InRhSb (F-43m, No. 216); r²SCAN; Bader volume averaged over Rh sites: 20.4 Å^3; Bader volume averaged over In sites: 18.9 Å^3; Bader volume averaged over Sb sites: 24.7 Å^3